Calculated properties

HSE06 run on ordered Mo0.75W0.25O3 (Cm) (remark: doubtful: the cell and its end members may not have kept one structure) finished: energy relative to the composition-weighted average of WO3 and MoO3 in their P-421m forms = 2.066 meV/atom